According to optB88-vdW//r2SCAN+rVV10, the reaction aniline → C6H6N* + H* (by C-H scission) on Co (0001), bare (0.84 nm² supercell) (remark: not checked against measurements) has a reaction energy before product desorption, relative to the separated reactants of -1.00 eV. According to rev-vdW-DF2, the reaction Al(hfac)* → Al* + hfac* on Ru(0001) (hfac: hexafluoroacetylacetonate) has an aluminum-oxygen distance in the activated complex (bond being broken) of 2.76 Å, a magnitude of the imaginary frequency at the transition state in the rigid-slab approximation of 72 cm-1, a net Bader charge of the adsorbate at the transition state of -0.42 e and a zero-point energy contribution to the forward activation barrier of -0.04 eV. According to RPBE on r2SCAN geometries, Si on W's site in amorphous W36Si14N50 (mean over sites) (remark: not checked against measurements; a learned potential made the glass; the glass settled further at some sites; some hops differ from the host atom's; sites were chosen for an easy hop of the host's atom) has an E_b(solute–V_W), neighbouring pair, positive for attraction of 0.54 eV. According to PBEsol (partly with r2SCAN force constants) + T-matrix and Boltzmann transport, interstitial P in zinc-blende GeSi (space group F-43m) (ordered model, charge +1, no free-carrier scattering, 1e20 defects/cm³) (remark: the same calculation in r2SCAN missed its lab check on dopants that give free carriers; from a small supercell, whose images affect the defect strongly; the real, disordered material conducts heat much less well; the force constants are rough) has a κ_L at 200 K of 73.8 W/(m K), a κ_L at 400 K of 37.8 W/(m K) and a κ_L at 600 K of 26.7 W/(m K). According to HSE06-D3(BJ)//r2SCAN+rVV10 with a CCSD(T) cluster correction, the reaction Si2H5* + H* → SiH2* + SiH4(g) (elimination from an adsorbed fragment; the group's SiH3 leaves with the other site's H) at two neighbouring atoms of a step's edge (Si-Si2H5 and Si-H) on otherwise H-covered Si(001)-2×1 with unrebonded SB steps (4.73 nm² cell) (remark: not checked against measurements) has an E_rxn to fully separated products of 1.22 eV and a ΔE_rxn (adsorbed products, before desorption) of 2.52 eV. According to r²SCAN, Cu_{Al} in alpha-aluminum fluoride (space group R-3c) (remark: the spin is unsure) has a number of unpaired electrons (q = 0) of 2, a number of unpaired electrons (q = -1) of 1, a number of unpaired electrons (q = -2) of 0.0, a m_loc(Cu), q = 0, PAW-sphere projection of 1.22 μ_B and a m_loc(Cu), q = -1, PAW-sphere projection of 0.84 μ_B. According to LAK on r2SCAN geometries, an O atom (neighbours Zn at 1.91 Å (which has 3 O), Ga at 1.93 Å (4 O), Zn at 1.99 Å (4 O), Zn at 2.17 Å (4 O); 2.67 Å from the defect) at an O vacancy (charge 0; the missing O was bonded to 1 Ga and 3 Zn; nearest metals Zn at 1.5 Å, Ga at 1.5 Å, Zn at 2.0 Å, Zn at 2.3 Å and Zn at 3.4 Å) in non-crystalline In–Ga–Zn oxide with [In]:[Ga]:[Zn] = 1:3:6 (remark: such values missed their lab check; a learned potential made the glass) has a ¹⁷O NMR quadrupolar coupling parameter C_Q of 3.53 MHz and an electric-field-gradient (EFG) asymmetry η of 0.41. According to PBEsol at r2SCAN's lattice, the B_{C}–O_{C} pair in 4H-silicon carbide (4H polytype, charge +1, Cs symmetry, local vibrational mode: the only one, mainly a stretch of Si-B) (remark: may lie within the host's longitudinal optical band) has a wave number within the harmonic approximation of 959 cm-1. According to RPBE on rescaled r2SCAN geometries, C diffusing interstitially in niobium (space group Im-3m) (remark: the same calculation in r2SCAN missed its lab check on diffusivities) has a migration barrier for 3D diffusion without ZPE correction of 1.34 eV and an energy barrier to diffusion in 3D with zero-point vibrational energy from r2SCAN of 1.31 eV. At the ωB97X-D3(BJ) level, gaseous CuCl(CO)⁻ (doublet, anion of: carbonylchlorocopper) shows a zero-point energy E_ZP of 0.183 eV. According to LDA, polar orthorhombic (Pca21) Hf0.5Zr0.5O2 with Gd on 6.25% of the cation sites and compensating vacancies on 1.56% of the O sites (Hf15Zr15Gd2O63 SQS (one configuration), (111) film strained biaxially by +1%, collective polarization reversal with role reversal of polar and spacer layers) (remark: the same calculation in r2SCAN+rVV10 missed its lab check; real films switch at far lower fields) has a forward intrinsic coercive field (maximum-slope estimate from the switching path) of 9.1 MV/cm and an ideal coercive field from the steepest point of the switching energy profile, backward of 5.3 MV/cm. According to PBEsol ΔSCF on r2SCAN+rVV10 geometries, a surface Mo atom (bonded to 2 O and 10 Mo, and to F of the adsorbate; 1.1 Å below the adsorbate-free surface's top heavy atom) beside adsorbed atomic F on Mo(110)-(2×1) with 0.5 ML of O in threefold hollow sites (coverage 0.89 × 10¹⁴ cm⁻²) (remark: its lab check passed, but had no case like this) has a Mo 3d5/2 core-level binding energy relative to E_F (calibrated against one experimental peak) of 228.35 eV and a ΔE_B(Mo 3d5/2) relative to the substrate line of 0.45 eV. At the r2SCAN+rVV10 level, the reaction Sc* + CF3COOH(g) → Sc(CF3COO)* + H* (on O) at a top Sc atom (originally bonded to 5 O) on clean (111) surface of bixbyite Sc2O3 (1.67 nm² surface cell) (remark: not checked against measurements; a state may be metastable) shows a reaction energy of ligand uptake of -2.63 eV. According to ωB97M-V//ωB97X-D3(BJ), the gas-phase dissociative ionization e⁻ + MoCp2H2 → MoCp2H⁺ + H + 2 e⁻ (remark: not checked against measurements) has a 0 K thermochemical limit for the reaction of 8.79 eV. According to r2SCAN+rVV10//rev-vdW-DF2, CHOH* dissociation to COH* + H* on the NiAl(110) surface exposing both Al and Ni (remark: not checked against measurements) has a reaction energy with each species adsorbed separately of -0.10 eV. At the PBEsol level, GaN (space group P63mc) (wurtzite structure, in shear on (0001) along [1-100], other stresses relaxed) shows a τ_true at shear strain γ = 1.4% of 1.28 GPa, a τ_true at shear strain γ = 3.5% of 3.18 GPa, a τ_true at shear strain γ = 7% of 6.25 GPa, a τ_true at shear strain γ = 10.5% of 9.13 GPa, a τ_true at shear strain γ = 14% of 11.7 GPa and a τ_true at shear strain γ = 17.5% of 14.1 GPa.